DFT results

Compound; Space group; Theory; Magnetic moment per atom [Bohr magnetons per atom]
PtAuTe4; P-3m1; r²SCAN+D4; 0.00
Ba8Sr2Mg2Ga2OsTa2W3O30; Immm; r²SCAN+U; 0.00